Calculated properties

Q: What does DFT-r2SCAN give for Ti2Cu3Ru (space group Cmmm)?
A: The density of states within about 0.2 eV of the Fermi level is 0.824 states/eV per atom, the shear modulus (Hill average) is 55.76 GPa, the Young's modulus (Hill average) is 150.4 GPa, the Poisson's ratio (Hill average) is 0.348, the longitudinal speed of sound in a polycrystal is 5.465 km/s and the transverse speed of sound in a polycrystal is 2.637 km/s.

Task: estimate the DFT-HSE06 result for LaAuSe2 (space group Pnnm) (on the lattice of LaAuS2).
Answer: theoretical band gap 1.92 eV

Task: estimate the optB86b-vdW result for NaInGa4Se8 (space group P-42m).
Answer: theoretical smallest direct gap 0.843 eV

Task: estimate the DFT (LDA) result for La3Co7Pd2 (space group R-3m) (remark: doubtful: it includes the strain energy of another functional's geometry).
Answer: formation energy -0.08 eV/atom

Task: estimate the DFT-PBEsol result for Hf2AlSi2 (space group Immm).
Answer: formation energy -0.70 eV/atom

Task: estimate the GFN1-xTB (tight binding) result for WNb3S7Te (space group Pm) (at 3 GPa).
Answer: density of states within about 0.4 eV of the Fermi level 0.732 states/eV per atom

Task: estimate the PBEsol+DMFT result for Fe4CoAl2 (space group R-3m) (at 2 GPa).
Answer: theoretical band gap 0.00 eV

Task: estimate the DFT-PBEsol result for Ag3TeO3F3 (space group R3).
Answer: elastic constant C44 9.31 GPa, Poisson's ratio (Hill average) 0.424, longitudinal speed of sound in a polycrystal 2.981 km/s, transverse speed of sound in a polycrystal 1.081 km/s and elastic Debye temperature 151.0 K

Q: What does DFT-HSE06 give for Ni7Cu2 (space group P-31m) (remark: doubtful: the cell isn't fully relaxed)?
A: The formation energy is -0.02 eV/atom.

Task: estimate the WC result for SmScP2 (space group R-3m).
Answer: net magnetic moment 1.29 μB/atom

Task: estimate the DFT-r2SCAN result for Rb2PdSSe (space group Cm).
Answer: formation energy -1.05 eV/atom

Task: estimate the DFT-HSE06 result for CaNiSb2 (space group P4/nmm).
Answer: theoretical band gap 0.00 eV

Task: estimate the revM11 result for MgSn2Cl6 (space group C2/m).
Answer: theoretical band gap 8.60 eV

Q: What does rev-vdW-DF2 give for CdI2-type SiS2?
A: The hole mass (harmonic mean over directions) is 0.499 m_e.

Task: estimate the CAM-B3LYP+SOC result for SrMgCr2O8 (space group I-4m2).
Answer: theoretical smallest direct gap 6.994 eV

Task: estimate the MS1 result for W2NbGe2 (space group P4/mbm).
Answer: theoretical band gap 0.00 eV